DFT results

According to PBE0-D3(BJ), the gas-phase reaction VCp2 → VCp + Cp (remark: not checked against measurements) has a bond dissociation enthalpy at 298 K of 486.8 kJ/mol and a reaction entropy at 298 K and 1 bar of 206 J/(mol K).
According to DD-PBE0 on HSE06 geometries, a vacancy of Hf in HfO2 (space group Pca21) (charge -1, spin 1/2, about C1 symmetry) (remark: the state is in doubt; the electron may be partly the host's own) has a net spin on all the Hf atoms of 0.01 electrons and a net spin on all the O atoms of 0.99 electrons.
At the r2SCAN+rVV10 level, polar orthorhombic (Pca21) HfO2 with Sc on 12.5% of the cation sites and compensating vacancies on 3.12% of the O sites (stress-free, one quasi-random Hf28Sc4O62 cell, uniform polarization reversal through the tetragonal structure) (remark: this method missed its lab check; real films switch at far lower fields) shows an intrinsic coercive field from the path's steepest slope (forward) of 13.9 MV/cm and an intrinsic coercive field from the path's steepest slope (backward) of 9.3 MV/cm.
At the transition-state theory on optB88-vdW//r2SCAN+rVV10 level, MoCl5 adsorbed on a full inhibitor layer of trimethoxy(phenyl)silane (bound by SiPh(OMe)3 → SiC9H13O3* + ½ H2; 1.3 per nm²) on clean (110) facet of Mo (1.54 nm² periodic slab model) (remark: not checked against measurements; with estimated vibrations) shows a Arrhenius activation energy of molecular desorption (400 °C) of 3.48 eV, a log10 of the rate constant of molecular desorption in s⁻¹ (250 °C) of -15.5, a log10 of the rate constant of molecular desorption in s⁻¹ (400 °C) of -8.0 and a log10 of the rate constant of molecular desorption in s⁻¹ (550 °C) of -3.2.
At the r2SCAN on r2SCAN+rVV10 geometries level, a freestanding HfO2 membrane with (101) faces and 6 cation layers, derived from the tetragonal P42/nmc polymorph (indexing cell: 3.6 × 3.6 × 5.2 Å, surfaces: bare, defects per 45 Å² cell: 2 Sm_Hf and 1 V_O, dopant position: second cation layer) (remark: not checked against measurements; the doped film is only metastable) shows a solution energy (taking up bixbyite Sm2O3 and giving off monoclinic HfO2) of -0.666 eV per Sm and a change on doping in the vacuum-level step (face near the dopants minus far face) of -1.31 eV.
At the transition-state theory on rev-vdW-DF2//r2SCAN+rVV10 level, the reaction [C5H8O2]H* + RuO4 → [C5H8O2]ORuO2(OH)* at a full inhibitor layer of pivalic acid (bound by tBuCOOH + NH2* → C5H9O2* + NH3; 3.4 per nm²) on a-Si3N4 slab terminated by NH2 (4.3 nm⁻²) and NH (4.3 nm⁻²) (1.16 nm² surface unit cell, gas-phase pressure of 10 Pa) (remark: not checked against measurements; an unconfirmed saddle; its edge-sharing tetrahedra may be unusually reactive; its electronic state is in doubt; one patch of a glass that a learned potential made; the slab has a lower form; with estimated vibrations) shows a Arrhenius activation energy of the reaction from the adsorbed state (250 °C) of 1.14 eV and a log10 of the rate constant of the reaction from the adsorbed state in s⁻¹ (250 °C) of 1.1.
At the B2GP-PLYP-D3(BJ)//ωB97X-D3(BJ) level, the gas-phase dissociation SiMe3(dmp) → SiMe3 + dmp (dmp: 3-dimethylaminopropyl) (remark: not checked against measurements) shows a bond dissociation energy at 0 K of 3.75 eV.
According to HSE06 (relaxed in HSE06), an O vacancy in amorphous InGaZnO4 (cooled at 270 K/ps) (mean over samples) (remark: a learned potential made the glass; not checked against measurements; the RPA puts such levels lower in energy) has a transition level below conduction band (+2/0, between each charge's most stable site) of -0.08 eV.
According to DFT (r2SCAN), a Zn atom (bonded to 5 O; 3.74 Å from the defect) at an O vacancy holding one H (charge +1; as H on metal; the missing O was bonded to 4 Zn; nearest metals Zn at 1.8 Å, Zn at 1.8 Å, Zn at 2.4 Å, Zn at 2.9 Å and Zn at 3.1 Å) in amorphous In-Zn oxide (In:Zn = 1:5) (remark: such values missed their lab check; a learned potential made the glass) has a quadrupole coupling C_Q of ⁶⁷Zn of 15.6 MHz and a field-gradient asymmetry η of 0.51.
At the rev-vdW-DF2 level, the band of the antisymmetric N-H stretch of NH2 bonded to two Ru (one mode per cell) at the reacting site after the step NH3 → NH2* + H* (NH3 dissociates at a bond to H) on bare Ru(0001) (1.0 nm² cell) (remark: the product may have lower forms) shows a mean length of the stretching bonds of 1.027 Å.
According to DFT (r2SCAN), the hydrogen-silicon pair (H_i–Si_Zr) in monoclinic zirconium(IV) oxide (space group P2_1/c) (charge -1, C1 symmetry, atom: the defect's Si, with 1 H, 3 O and 1 Zr as neighbours) has a single-atom (Einstein) wavenumber (stiffest axis, with all other atoms held) of 698 cm-1, a single-atom (Einstein) wavenumber (middle axis, with all other atoms held) of 640 cm-1 and a single-atom (Einstein) wavenumber (softest axis, with all other atoms held) of 575 cm-1.
According to ωB97M-V//ωB97X-D3(BJ), gaseous HfHCl3 (name: trichlorohydridohafnium) has a H 1s share of the orbital emptied by vertical ionization of 60 %, a Hf 5d share of the orbital emptied by vertical ionization of 22 %, a Hf 6s share of the orbital emptied by vertical ionization of 8 %, a Cl 3p share of the orbital emptied by vertical ionization of 6 %, a share of the orbital emptied by vertical ionization that lies outside the free atoms' occupied shells of 4 % and a root-mean-square radius of the orbital emptied by vertical ionization of 1.3 Å.
According to DFT (r2SCAN), a Ga atom (bonded to 4 O; 3.86 Å from the defect) at an O vacancy (charge +2; the missing O was bonded to 3 In; nearest metals In at 2.3 Å, In at 2.4 Å, In at 2.7 Å, Ga at 3.0 Å and Zn at 3.1 Å) in In-Ga-Zn oxide (amorphous, 4:2:3 metal atomic ratio) (remark: such values missed their lab check; a learned potential made the glass; includes a lasting rearrangement of the glass) has a quadrupole coupling C_Q of ⁷¹Ga of 31.7 MHz and a field-gradient asymmetry η of 0.39.
According to scalar-relativistic CCSD(T), the isolated neutral B–Fe diatomic system (lowest electronic state found, relative to the separated-atom limit) (remark: not checked against measurements) has an interaction energy (1.4 Å apart) of -0.256 eV and an interaction energy (1.5 Å apart) of -1.204 eV.
At the DFT (r2SCAN) level, wurtzite AlN with B on 16.7% of the cation sites ((0001) film at -2% biaxial strain, one quasi-random Al40B8N48 cell, single domain) (remark: not checked against measurements; linear only in small strains) shows a piezoelectric constant e31 of -0.74 C/m², a piezoelectric constant e15 of -0.37 C/m² and a piezoelectric constant e31,f of a clamped film of -0.57 C/m².
According to BEEF-vdW on rescaled rev-vdW-DF2 geometries, Ge in place of one Ir atom in the top plane of the Ir(100) surface (remark: the same calculation in rev-vdW-DF2 missed its lab check on pure metals; the real surface reconstructs, unlike this one) has a substitution energy (Ge taken from solid Ge, Ir returned to solid Ir) of -1.14 eV and a segregation energy (from the like site 3.8 Å deep, negative if this site is favored) of -1.65 eV.